GeO₄Sr₂ (space group Fddd), uniaxially strained by +1.6% along [100]
functional: PET-OMAD-S+D3(BJ) (machine-learned potential)
elastic strain energy: 1.464 meV atom⁻¹
σ_uniaxial (tensile > 0): 1.890 GPa

rock-salt BaO (space group Fm-3m), +4.5% shear strain between [001] and [110]
functional: r²SCAN
elastic strain energy: 4.657 meV atom⁻¹
τ_shear: 1.555 GPa